Simulation summary

HSE06 predicts that rhombohedral ErTlSeTe (R3m) has a highest spin magnetic moment among all atomic sites of 2.639 μ_B.